{"compound": "tetragonal Sc₃CoIn₂", "space_group": "P4/mmm, tetragonal", "system": "-2.4% biaxial strain in the (110) plane", "method": "PBEsol+SOC", "maximum local spin moment [μB]": 0.796, "maximum absolute m_orb over all atomic sites [μB]": 0.037}
{"compound": "tetragonal CaFeCoP₂", "space_group": "I-4m2, tetragonal", "method": "DFT-PBEsol", "remark": "without LO-TO splitting", "top zone-centre optical mode [cm-1]": 405}